Formula	Space group	System	Functional	Remark	Density of states N(E) averaged over approximately E_F ± 0.4 eV [states/eV per atom]
AgCu8Sn3	C2	-	r2SCAN+rVV10+SOC	doubtful	0.240
Cr3Si-type Nb3Al	-	As dopant on a Nb site, 1/24 substitution	AM05	-	1.046